Computed values

Compound, Space group, Theory, Bulk modulus K [GPa]
Ir₂EuSi₂, P4/nmm, r²SCAN, 166
Gd2Ru3Os, P63/mmc, r²SCAN, 172
alpha-sodium manganese dioxide, C2/m, r²SCAN+U, 105
Ni₈Ta, I4/mmm, r²SCAN, 228